{"compound": "monoclinic LiAgHfSe3", "space_group": "P2_1/m", "method": "r²SCAN", "volume [Å³ per atom]": 22.9}
{"compound": "rhombohedral Ni2FeTaO6", "space_group": "R3", "method": "r2SCAN+U", "volume [Å³ per atom]": 10.5}
{"compound": "TlCuSnTe3", "space_group": "P21/m", "method": "r2SCAN+rVV10", "volume [Å³ per atom]": 30.3}
{"compound": "monoclinic Rb2PuO3", "space_group": "C2/m", "method": "r²SCAN", "volume [Å³ per atom]": 18.9}
{"compound": "La2Pd4Cu3", "space_group": "Cmce", "method": "r²SCAN", "volume [Å³ per atom]": 18.0}
{"compound": "tetragonal Rb2AsBr5", "space_group": "I4mm", "method": "r2SCAN+rVV10", "volume [Å³ per atom]": 35.2}
{"compound": "Ni5Zn2Si", "space_group": "I4/mmm", "method": "r²SCAN", "volume [Å³ per atom]": 11.0}
{"compound": "monoclinic Nb3CS3", "space_group": "P2_1/m", "method": "r²SCAN", "volume [Å³ per atom]": 16.4}
{"compound": "cubic ScMgCu4", "space_group": "F-43m", "method": "r²SCAN", "volume [Å³ per atom]": 14.3}
{"compound": "monoclinic AuSb3S", "space_group": "P2_1/m", "method": "r2SCAN+rVV10", "volume [Å³ per atom]": 25.0}
{"compound": "monoclinic NaIn2NpCl6", "space_group": "C2/m", "method": "r2SCAN+rVV10", "volume [Å³ per atom]": 29.4}
{"compound": "orthorhombic Cs4P2Se6·4H2O", "space_group": "Pnnm", "method": "r²SCAN", "volume [Å³ per atom]": 21.1}